DFT results

Within DFT-LDA, a 2D sheet of AuBiAsBr (R3m, #160) (3 layers) (remark: doubtful) is found to have a work function of 5.75 eV.
The (100) facet of Ga2Ta3 (P4/mbm, #127) (3.4 Å film) was studied in RPBE, where its work function equals 4.28 eV.
The (001) facet of NiBi2 (C2/m, #12) (10.9 Å film) was studied in DFT (PBEsol), where its work function equals 4.08 eV.
The (001) facet of Al2Cu (P2/m, #10) (6.5 Å film) was studied in DFT (PBEsol), where its work function equals 4.36 eV.
Within DFT (PBEsol), a 2D sheet of CrNbSe2S2 is found to have a work function of 5.31 eV.
A sheet of mackinawite (FeS) (P4/nmm) (2 layers) was studied in rVV10 (remark: doubtful), where its work function equals 4.96 eV.
The (11-20) facet of L11 NiCu (6.3 Å film) was studied in DFT (PBE), where its work function equals 4.55 eV.
The (11-20) facet of In2NSb (R3m, #160) (5.8 Å film) was studied in DFT (PBEsol), where its work function equals 4.46 eV.